* single gas-phase pair of neutral Ar and Se atoms, spin treatment: unrestricted, state: lowest found: scalar-relativistic Hartree-Fock (remark: unlike r2SCAN's) number of unpaired electrons (n_α − n_β) at r = 0.8 Å 2
* single gas-phase pair of neutral Al and P atoms, spin treatment: unrestricted, state: lowest found: scalar-relativistic MP2 (remark: unlike r2SCAN's) number of unpaired electrons (n_α − n_β) at r = 0.125 Å 2, number of unpaired electrons (n_α − n_β) at r = 0.4 Å 2
* single gas-phase pair of neutral Rb and Au atoms, spin treatment: unrestricted, state: lowest found: scalar-relativistic r²SCAN number of unpaired electrons (n_α − n_β) at r = 1.5 Å 0.00, number of unpaired electrons (n_α − n_β) at r = 1.6 Å 0.00, number of unpaired electrons (n_α − n_β) at r = 1.8 Å 0.00, number of unpaired electrons (n_α − n_β) at r = 2 Å 0.00, number of unpaired electrons (n_α − n_β) at r = 2.2 Å 0.00, number of unpaired electrons (n_α − n_β) at r = 2.4 Å 0.00
* single gas-phase pair of neutral Ar and Ga atoms, spin treatment: unrestricted, state: lowest found: scalar-relativistic r²SCAN number of unpaired electrons (n_α − n_β) at r = 0.5 Å 1, number of unpaired electrons (n_α − n_β) at r = 0.6 Å 1, number of unpaired electrons (n_α − n_β) at r = 0.7 Å 1, number of unpaired electrons (n_α − n_β) at r = 0.8 Å 1, number of unpaired electrons (n_α − n_β) at r = 0.9 Å 1, number of unpaired electrons (n_α − n_β) at r = 1 Å 1
* single gas-phase pair of neutral P and Ni atoms, spin treatment: unrestricted, state: lowest found: scalar-relativistic r²SCAN number of unpaired electrons (n_α − n_β) at r = 1.2 Å 3, number of unpaired electrons (n_α − n_β) at r = 1.3 Å 3, number of unpaired electrons (n_α − n_β) at r = 1.4 Å 1, number of unpaired electrons (n_α − n_β) at r = 1.5 Å 1, number of unpaired electrons (n_α − n_β) at r = 1.6 Å 1, number of unpaired electrons (n_α − n_β) at r = 1.8 Å 1
* an isolated pair of neutral In and Lu atoms, lowest electronic state found, spin-unrestricted: scalar-relativistic r²SCAN number of unpaired electrons (n_α − n_β) at r = 2.6 Å 2
* single gas-phase pair of neutral Pd and Lu atoms, spin treatment: unrestricted, state: lowest found: scalar-relativistic r²SCAN number of unpaired electrons (n_α − n_β) at r = 1.4 Å 1, number of unpaired electrons (n_α − n_β) at r = 1.5 Å 1, number of unpaired electrons (n_α − n_β) at r = 1.6 Å 1, number of unpaired electrons (n_α − n_β) at r = 1.8 Å 1, number of unpaired electrons (n_α − n_β) at r = 2 Å 1, number of unpaired electrons (n_α − n_β) at r = 2.2 Å 1
* single gas-phase pair of neutral Cu and Ru atoms, spin treatment: unrestricted, state: lowest found: scalar-relativistic r²SCAN number of unpaired electrons (n_α − n_β) at r = 0.7 Å 1, number of unpaired electrons (n_α − n_β) at r = 0.8 Å 1, number of unpaired electrons (n_α − n_β) at r = 0.9 Å 1, number of unpaired electrons (n_α − n_β) at r = 1 Å 1, number of unpaired electrons (n_α − n_β) at r = 1.1 Å 1, number of unpaired electrons (n_α − n_β) at r = 1.2 Å 1
* an isolated pair of neutral Xe atoms, lowest electronic state found, spin-unrestricted: scalar-relativistic r²SCAN number of unpaired electrons (n_α − n_β) at r = 4 Å 0.00
* single gas-phase pair of neutral Ru and I atoms, spin treatment: unrestricted, state: lowest found: scalar-relativistic r²SCAN number of unpaired electrons (n_α − n_β) at r = 0.35 Å 3, number of unpaired electrons (n_α − n_β) at r = 0.4 Å 3, number of unpaired electrons (n_α − n_β) at r = 0.45 Å 3, number of unpaired electrons (n_α − n_β) at r = 0.6 Å 1, number of unpaired electrons (n_α − n_β) at r = 0.7 Å 3, number of unpaired electrons (n_α − n_β) at r = 0.8 Å 1
* an isolated pair of neutral P and Ag atoms, lowest electronic state found, spin-unrestricted: scalar-relativistic r²SCAN number of unpaired electrons (n_α − n_β) at r = 1.2 Å 2, number of unpaired electrons (n_α − n_β) at r = 1.3 Å 2, number of unpaired electrons (n_α − n_β) at r = 1.4 Å 2, number of unpaired electrons (n_α − n_β) at r = 1.5 Å 2, number of unpaired electrons (n_α − n_β) at r = 1.6 Å 2, number of unpaired electrons (n_α − n_β) at r = 1.8 Å 2
* single gas-phase pair of neutral Cd and W atoms, spin treatment: unrestricted, state: lowest found: scalar-relativistic Hartree-Fock (remark: unlike r2SCAN's) number of unpaired electrons (n_α − n_β) at r = 0.8 Å 4, number of unpaired electrons (n_α − n_β) at r = 0.9 Å 4, number of unpaired electrons (n_α − n_β) at r = 1 Å 4, number of unpaired electrons (n_α − n_β) at r = 1.4 Å 6, number of unpaired electrons (n_α − n_β) at r = 1.5 Å 6, number of unpaired electrons (n_α − n_β) at r = 1.6 Å 6